TaMoIrCo5 (space group No. 38) ((001) in-plane biaxial strain of +3%, no out-of-plane cell relaxation) was studied in GGA-PBE, where its mean nearest-neighbor separation equals 2.557 angstrom, its shortest Ir–X distance (X in the first shell) equals 2.520 angstrom and its first-shell Ir bond distance (max.) equals 2.737 angstrom.
Within PBE+D3(BJ), Sb4O4SeTe (space group C2/m) (remark: doubtful) is found to have a mean nearest-neighbor separation of 2.373 angstrom.
Within GGA-PBE, Sr3Mg3N4 (space group No. 10) (in the unit cell of Ca3Mg3N4) is found to have a mean nearest-neighbor separation of 2.141 angstrom and a mean distance between the Sr site and its first-shell neighbors of 2.629 angstrom.
Within PBE+D3(BJ), WMo2VS8 (space group No. 156) (uniaxially strained by +3% along [11-20], zero transverse strain) is found to have a mean nearest-neighbor separation of 2.387 angstrom, a shortest V–X distance (X in the first shell) of 2.349 angstrom and a first-shell V bond distance (max.) of 2.368 angstrom.
Within GGA-PBEsol, a two-dimensional structure of WSeO6 is found to have a mean nearest-neighbor separation of 1.756 angstrom, a vertical distance between the top and bottom atoms of 6.658 angstrom, a cell parameter a of 3.631 angstrom, a unit-cell edge length b of 3.753 angstrom and a mean distance between the selenium site and the 5 closest atoms of 1.900 angstrom.
Sr3Hf2ZrO9 (space group P4/mmm) (+3% biaxial strain in the (001) plane, other dimensions held) was studied in r²SCAN, where its mean nearest-neighbor separation equals 2.261 angstrom, its shortest Hf–X distance (X in the first shell) equals 2.048 angstrom and its first-shell Hf bond distance (max.) equals 2.122 angstrom.
Ga6P4SbAs (space group No. 8) (in the unit cell of Al6P4SbAs) was studied in GGA-PBEsol, where its mean nearest-neighbor separation equals 2.395 angstrom and its mean distance between the gallium site and the 4 closest atoms equals 2.435 angstrom.
Within GGA-PBEsol, AuCu3Sn4 (space group No. 12) ((001) in-plane biaxial strain of -2.25%, no out-of-plane cell relaxation) is found to have a mean nearest-neighbor separation of 2.548 angstrom, a shortest Sn–X distance (X in the first shell) of 2.602 angstrom and a first-shell Sn bond distance (max.) of 2.775 angstrom.
Within GGA-PBEsol, CsCl-type AlRu (uniaxially strained by -3% along [111], zero transverse strain) is found to have a mean nearest-neighbor separation of 2.500 angstrom, a shortest Ru–X distance (X in the first shell) of 2.500 angstrom and a first-shell Ru bond distance (max.) of 2.569 angstrom.
Within GGA-PBEsol, a two-dimensional structure of GaSbSe3 (in the unit cell of InSbSe3) is found to have a mean nearest-neighbor separation of 2.652 angstrom, a vertical distance between the top and bottom atoms of 6.359 angstrom and a mean distance between the gallium site and the 6 closest atoms of 2.717 angstrom.
TiO2 (space group No. 60) (in the unit cell of SnO2) was studied in GGA-PBE, where its mean nearest-neighbor separation equals 1.873 angstrom and its mean distance between the titanium site and the 6 closest atoms equals 2.115 angstrom.
Mn2FeNi9 (space group No. 65) ((001) in-plane biaxial strain of +2%, no out-of-plane cell relaxation) was studied in GGA-PBEsol, where its mean nearest-neighbor separation equals 2.493 angstrom, its shortest Ni–X distance (X in the first shell) equals 2.486 angstrom and its first-shell Ni bond distance (max.) equals 2.549 angstrom.
Within GGA-PBE, Ni4In7Sb (space group No. 160) ((0001) in-plane biaxial strain of +2.4%, no out-of-plane cell relaxation) is found to have a mean nearest-neighbor separation of 2.703 angstrom, a shortest Sb–X distance (X in the first shell) of 2.656 angstrom and a first-shell Sb bond distance (max.) of 2.733 angstrom.
Within GGA-PBEsol, Sc2CO (space group No. 166) (in the unit cell of In2CO) is found to have a mean nearest-neighbor separation of 2.356 angstrom and a mean distance between the scandium site and the 6 closest atoms of 2.378 angstrom.
Within GGA-PBEsol, TiW4 (space group No. 69) ((001) in-plane biaxial strain of +1.6%, no out-of-plane cell relaxation) is found to have a mean nearest-neighbor separation of 2.735 angstrom, a shortest W–X distance (X in the first shell) of 2.729 angstrom and a first-shell W bond distance (max.) of 2.780 angstrom.
hcp Cd (space group No. 194) ((0001) in-plane biaxial strain of +2%, no out-of-plane cell relaxation) was studied in GGA-PBE, where its mean nearest-neighbor separation equals 3.096 angstrom, its shortest Cd–X distance (X in the first shell) equals 3.096 angstrom and its first-shell Cd bond distance (max.) equals 3.361 angstrom.
Within GGA-PBEsol, Ga2AlP2Sb (space group No. 156) (in the unit cell of Ga2AlAs2Sb) is found to have a mean nearest-neighbor separation of 2.459 angstrom and a mean distance between the phosphorus site and the 4 closest atoms of 2.472 angstrom.
Within GGA-PBE, a sheet of AuAlSe2 (+0.75% biaxial strain in its plane) is found to have a mean nearest-neighbor separation of 2.451 angstrom, a vertical distance between the top and bottom atoms of 3.235 angstrom, a shortest Au–X distance (X in the first shell) of 2.570 angstrom and a first-shell Au bond distance (max.) of 2.668 angstrom.
marcasite-type RuSb2 (space group No. 58) ((001) in-plane biaxial strain of +2%, no out-of-plane cell relaxation) was studied in r²SCAN, where its mean nearest-neighbor separation equals 2.692 angstrom, its shortest Ru–X distance (X in the first shell) equals 2.692 angstrom and its first-shell Ru bond distance (max.) equals 2.698 angstrom.
Within GGA-PBE, PdNiSi2 (space group Pmn21) (+3.6% shear strain between [001] and [100]) is found to have a mean nearest-neighbor separation of 2.347 angstrom, a shortest Ni–X distance (X in the first shell) of 2.339 angstrom and a first-shell Ni bond distance (max.) of 2.877 angstrom.
Ga4NPAs2 (space group I-4) (+2% biaxial strain in the (001) plane, other dimensions held) was studied in GGA-PBEsol, where its mean nearest-neighbor separation equals 2.180 angstrom, its shortest P–X distance (X in the first shell) equals 2.372 angstrom and its first-shell P bond distance (max.) equals 2.372 angstrom.
NbVW2Ge4Si4 (space group Pmmm) (+6.75% shear strain between [010] and [100]) was studied in GGA-PBE, where its mean nearest-neighbor separation equals 2.645 angstrom, its shortest W–X distance (X in the first shell) equals 2.651 angstrom and its first-shell W bond distance (max.) equals 2.788 angstrom.
Within GGA-PBE, Nb8C3N5 (space group Pmmm) (+1.5% biaxial strain in the (001) plane, other dimensions held) is found to have a mean nearest-neighbor separation of 2.217 angstrom, a shortest Nb–X distance (X in the first shell) of 2.167 angstrom and a first-shell Nb bond distance (max.) of 2.303 angstrom.
Within r²SCAN, GeC3O8 (space group C2) (+3% uniaxial strain along [100], other dimensions held) is found to have a mean nearest-neighbor separation of 1.404 angstrom, a shortest C–X distance (X in the first shell) of 1.364 angstrom and a first-shell C bond distance (max.) of 1.482 angstrom.